harmonic transition-state theory on r2SCAN+rVV10//rev-vdW-DF2 predicts that the reaction MoF6* → MoF5* + F* on Mo(321) precovered with 10.8 F per nm² (1.11 nm² cell) (remark: the same calculation in rev-vdW-DF2 missed its lab check on clean surfaces' barriers; it may split as it lands; may be too fast, as any rise to the separated fragments isn't counted) has a log10 of the forward rate constant in s⁻¹ (200 °C) of 10.2, a log10 of the forward rate constant in s⁻¹ (300 °C) of 10.5 and a log10 of the forward rate constant in s⁻¹ (400 °C) of 10.8. harmonic transition-state theory on r2SCAN+rVV10//rev-vdW-DF2 gives the reaction Ru(CH2CHCHCH2)(PhEt)* → Ru(CH2CHCHCH)(PhEt)* + H* on Ru(0001) precovered with 5.0 O per nm² (1.59 nm² cell, PhEt: ethylbenzene) (remark: the same calculation in rev-vdW-DF2 missed its lab check on clean surfaces' barriers; a pose with a barely broken bond is lower; an adsorbed state may be short-lived; may be too fast, as any rise to the separated fragments isn't counted) a log10 of the forward rate constant in s⁻¹ (200 °C) of 6.6, a log10 of the forward rate constant in s⁻¹ (300 °C) of 7.8 and a log10 of the forward rate constant in s⁻¹ (400 °C) of 8.6. harmonic transition-state theory on rev-vdW-DF2 predicts that the reaction Cu(hfac)2* → Cu(CF3C(O)CC(CF3)O)(hfac)* + H* on Al/Cu-terminated η2-CuAl(001) (axes b < c < a) (hfac: hexafluoroacetylacetonate) (remark: this method missed its lab check on barriers; it probably has a faster way to split; only an estimate, as no saddle converged; further bonds break past the saddle) has a log10 of the forward rate constant in s⁻¹ (200 °C) of 3.9, a log10 of the forward rate constant in s⁻¹ (300 °C) of 5.5, a log10 of the forward rate constant in s⁻¹ (400 °C) of 6.7, a log10 of the backward rate constant in s⁻¹ (300 °C, per site at unit coverages) of 3.3 and a log10 of the reaction probability per collision from the gas (300 °C) of 0.0. harmonic transition-state theory on optB88-vdW//rev-vdW-DF2 predicts that the reaction Pt(CH3)2(CO)2* → Pt(CH3)(CO)2* + CH3* on Si-terminated PtSi(011) (axes b < a < c) precovered with 3.8 CH3 per nm² (1.58 nm² cell) (remark: the same calculation in rev-vdW-DF2 missed its lab check on clean surfaces' barriers; may be too fast, as any rise to the separated fragments isn't counted) has a log10 of the forward rate constant in s⁻¹ (200 °C) of 8.2, a log10 of the forward rate constant in s⁻¹ (300 °C) of 9.0, a log10 of the forward rate constant in s⁻¹ (400 °C) of 9.5 and a log10 of the reaction probability per collision from the gas (300 °C, if the layer doesn't block it) of 0.0. harmonic transition-state theory on r2SCAN+rVV10//rev-vdW-DF2 gives the formation of SiH* and iPr-amd* from SiHN(C(CH3)(NCH(CH3)2))(CH(CH3)2)* on the CoSi2(110) surface terminated by Co and Si atoms (iPr-amd: N,N'-diisopropylacetamidinate) (remark: the same calculation in rev-vdW-DF2 missed its lab check on barriers; the barrier may be too low, as DFT didn't follow the whole path) a log10 of the forward rate constant in s⁻¹ (200 °C) of 7.8, a log10 of the forward rate constant in s⁻¹ (300 °C) of 8.8, a log10 of the forward rate constant in s⁻¹ (400 °C) of 9.5 and a log10 of the backward rate constant in s⁻¹ (300 °C, per site at unit coverages) of 2.0. harmonic transition-state theory on RPBE//rev-vdW-DF2 gives Al(CH3CH(CH2)CH3)3I(a) → Al(CH3CH(CH2)CH3)3(a) + I(a) on Al-terminated D0_23-type ZrAl3(110) (remark: an adsorbate has partly split; a reactant or product has no intact minimum) a log10 of the forward rate constant in s⁻¹ (200 °C) of 4.4, a log10 of the forward rate constant in s⁻¹ (300 °C) of 5.7 and a log10 of the forward rate constant in s⁻¹ (400 °C) of 6.7. harmonic transition-state theory on RPBE//rev-vdW-DF2 predicts that the CCCHO + O → CCCO + OH reaction with all species adsorbed on Rh(100) has a log10 of the forward rate constant in s⁻¹ (200 °C, per site at unit coverages) of 4.6, a log10 of the forward rate constant in s⁻¹ (300 °C, per site at unit coverages) of 6.3, a log10 of the forward rate constant in s⁻¹ (400 °C, per site at unit coverages) of 7.4 and a log10 of the backward rate constant in s⁻¹ (300 °C, per site at unit coverages) of 2.7. harmonic transition-state theory on r2SCAN+rVV10//rev-vdW-DF2 predicts that HI* → H* + I* on Si-terminated tetragonal WSi2(112) with 6.4 I/nm² precoverage (slab area 1.24 × 10⁻¹⁴ cm² per cell) (remark: the same calculation in rev-vdW-DF2 missed its lab check on clean surfaces' barriers; the surface itself rearranges) has a log10 of the forward rate constant in s⁻¹ (200 °C) of 6.1, a log10 of the forward rate constant in s⁻¹ (300 °C) of 7.2, a log10 of the forward rate constant in s⁻¹ (400 °C) of 7.9, a log10 of the backward rate constant in s⁻¹ (300 °C, per site at unit coverages) of -0.5 and a log10 of the reaction probability per collision from the gas (300 °C, if the layer doesn't block it) of -5.0. harmonic transition-state theory on optB88-vdW//rev-vdW-DF2 predicts that the reaction HCOOH* → HCO* + OH* on Ir(211) precovered with 1.8 CH2CHCH2 per nm² (1.09 nm² cell) (remark: the same calculation in rev-vdW-DF2 missed its lab check on clean surfaces' barriers) has a log10 of the forward rate constant in s⁻¹ (200 °C) of 7.7, a log10 of the forward rate constant in s⁻¹ (300 °C) of 8.5, a log10 of the forward rate constant in s⁻¹ (400 °C) of 9.1 and a log10 of the backward rate constant in s⁻¹ (300 °C, per site at unit coverages) of 1.4. harmonic transition-state theory on r2SCAN+rVV10//rev-vdW-DF2 gives the dissociation of adsorbed SiHCl3 into adsorbed SiHCl2 and Cl on the F-covered, Si-terminated Mo3Si(110) surface (14.8 F nm⁻²) (slab area 1.35 × 10⁻¹⁴ cm² per cell) (remark: the same calculation in rev-vdW-DF2 missed its lab check on clean surfaces' barriers; the surface itself rearranges; the layer rearranges into a lower form than its reference; the layer has a lower arrangement that the search missed; the barrier may be too high, as the path starts above the reactants' lowest state; counts from the reactant's rearranged layer; the top may be too high, as its layer is in a higher form than the reactant's; may include a further rebuilding of the surface; a lower path may have been missed) a log10 of the forward rate constant in s⁻¹ (200 °C) of -24.3, a log10 of the forward rate constant in s⁻¹ (300 °C) of -18.1 and a log10 of the forward rate constant in s⁻¹ (400 °C) of -13.7. harmonic transition-state theory on RPBE//rev-vdW-DF2 predicts that the reaction cyclo[CH(SiCl2)CHCHCHCH]* → cyclo[CH(SiCl)CHCHCHCH]* + Cl* on Mo/Si-terminated tetragonal MoSi2(110) has a log10 of the forward rate constant in s⁻¹ (200 °C) of 12.0, a log10 of the forward rate constant in s⁻¹ (300 °C) of 12.1, a log10 of the forward rate constant in s⁻¹ (400 °C) of 12.2 and a log10 of the backward rate constant in s⁻¹ (300 °C, per site at unit coverages) of 10.8. harmonic transition-state theory on rev-vdW-DF2 predicts that the reaction of Al(N(CH3)2)2* with NiCl2* to form Al(N(CH3)2)2Cl* and NiCl* on Al-terminated Ni2Al3(10-11) (remark: this method missed its lab check on barriers) has a log10 of the forward rate constant in s⁻¹ (200 °C, per site at unit coverages) of 6.2, a log10 of the forward rate constant in s⁻¹ (300 °C, per site at unit coverages) of 7.3, a log10 of the forward rate constant in s⁻¹ (400 °C, per site at unit coverages) of 8.0 and a log10 of the backward rate constant in s⁻¹ (300 °C, per site at unit coverages) of 2.7.